Calculated properties

[DFT (r2SCAN)] Ti2CoAl3 (R-3m), (02-21) surface: work function = 4.26 eV
[DFT (r2SCAN)] (10-12)-oriented Rh5Ge3 surface (P6_3/mcm, hexagonal): work function = 4.78 eV
[DFT (r2SCAN)] (101)-oriented Mg3Ni2 surface (P4_2/mnm, tetragonal), spin-unpolarized: work function = 3.77 eV
[DFT (r2SCAN)] LuTa3Re3Os (R-3m), (10-10) surface: work function = 4.15 eV
[DFT (PBEsol)] (20-1)-oriented Pt4BeGe2Si surface (P2_1, monoclinic): work function = 4.88 eV
[DFT (r2SCAN)] AlB2-type NbB2 (P6/mmm), (11-22) surface: work function = 4.32 eV [experiment: NbB2 (P6/mmm): work function 3.65 eV (probably effective work function, type uncertain, thermionic emission)]
[DFT (r2SCAN)] (20-21)-oriented PaTc3B2 surface (P6/mmm, hexagonal): work function = 4.00 eV
[DFT (r2SCAN)] (010)-oriented PdTeO4 surface (Cmmm, orthorhombic): work function = 6.21 eV
[r²SCAN+rVV10] (0001)-oriented Ir2Si surface (P-3m1, trigonal): work function = 4.53 eV
[DFT (r2SCAN)] (101)-oriented Zr5Ge4 surface (P4_12_12, tetragonal): work function = 4.42 eV
[DFT (PBEsol)] (110)-oriented LiCuAl2 surface (F-43m, cubic): work function = 4.09 eV
[DFT (PBEsol)] (201)-oriented Ti6InGa surface (Pm-3, cubic): work function = 4.12 eV
[r²SCAN+rVV10] CsHfTe2 (R-3m), (0001) surface: work function = 2.01 eV
[DFT (r2SCAN)] (310)-oriented A15 Mo3Os surface (Pm-3n, cubic): work function = 4.43 eV
[DFT (r2SCAN)] (11-20)-oriented δ-Ni2Al3 surface, spin-unpolarized: work function = 4.80 eV
[DFT (PBEsol)] (0001)-oriented Re3B4 surface (P6_3/mmc, hexagonal): work function = 4.50 eV
[DFT (r2SCAN)] (001)-oriented Zr8C5O4 surface (P2_1/m, monoclinic): work function = 3.95 eV
[DFT (r2SCAN)] CaB6 (Pm-3m), (111) surface: work function = 4.65 eV [experiment: CaB6 (Pm-3m): work function 2.86 eV (thermionic emission)]
[DFT (r2SCAN)] TiNi2Rh (P4/mmm), (111) surface: work function = 4.85 eV
[DFT (r2SCAN)] (01-12)-oriented ZrTiN2 surface (R-3m, rhombohedral): work function = 3.65 eV
[r²SCAN+rVV10] (10-13)-oriented Rb2Au surface (P-3m1, trigonal): work function = 1.93 eV
[DFT (r2SCAN)] (110)-oriented TaPtAl surface (F-43m, cubic): work function = 4.38 eV
[DFT (r2SCAN)] (10-11)-oriented LaNi2 surface (P6_3/mmc, hexagonal), spin-unpolarized: work function = 2.49 eV
[DFT (r2SCAN)] Ni4H3 (I4/mmm), (100) surface: work function = 4.85 eV
[DFT (r2SCAN)] (100)-oriented FeGa2 surface (P4/mmm, tetragonal): work function = 4.21 eV
[DFT (PBEsol)] (131)-oriented VCoB3 surface (Cmcm, orthorhombic), spin-unpolarized: work function = 4.98 eV
[r²SCAN+rVV10] Zn3SbTe2 (Cmc21), (190) surface: work function = 5.16 eV
[r²SCAN+rVV10] (110)-oriented OsInGa surface (Fdd2, orthorhombic): work function = 4.43 eV
[DFT (r2SCAN)] (010)-oriented InTa2S4 surface (Pmm2, orthorhombic): work function = 4.05 eV
[DFT (r2SCAN)] Co9Ge2Si (Immm), (011) surface: work function = 4.50 eV
[DFT (r2SCAN)] (103)-oriented TiW3 surface (Immm, orthorhombic): work function = 3.90 eV
[DFT (r2SCAN)] (100)-oriented La6Rh5 surface (Amm2, orthorhombic): work function = 2.71 eV